Simulation summary

Crystal; Space group; System; Theory; Remark; Result
triclinic ordered In0.25Ga0.5Al0.25Sb; P1; P1-type order, 80% pairs of dissimilar atoms; PET-OMat-S (machine-learned potential); -; bulk modulus 44 GPa
tetragonal Cs2LiSbI6; P4/mmm; -; PET-OMat-S (machine-learned potential); -; C44 2.96 GPa
rhombohedral ordered ScTa0.5Nb0.5Se3; R3; +1% (0001) biaxial strain; DFT (PBE); -; "unit cell dimension a 6.384 Å; c-axis length 19.43 Å; theoretical density 6.086 g/cm3; average nearest-neighbor distance ⟨d_NN⟩ 2.661 Å; shortest Ta–X distance (X in the first shell) 2.651 Å; largest Ta–ligand distance in the first coordination shell 2.652 Å"
trigonal LiMgGa2Ge2; P3m1; -; DFT (PBE); doubtful: it includes the strain energy of another functional's geometry; E_form -0.1 eV per atom
tetragonal lead titanate; P4mm; +1.5% (001) biaxial strain; DFT (PBEsol); doubtful: the result may have an error that comes from the set-up or the analysis; electron band mass 0.78 mₑ
Heusler FeCo2In; Fm-3m; P = 9 GPa; DFT (LDA); -; "mean Fermi velocity ⟨v_F⟩ 5.782 10⁵ m/s; maximum spin magnetic moment on a single atom 2.854 Bohr magnetons"
cubic ordered Cd0.5Zn0.5In2O4; F-43m; -1% (110) biaxial strain; MACE-MPA-0 (machine-learned potential); -; "strain energy E_s 1.781 meV per atom; direction-averaged in-plane stress σ_ip (positive for tension) -2.082 GPa"
rhombohedral NaTaN2; R-3m; -; DFT (PBE); -; theoretical smallest direct gap 2.048 eV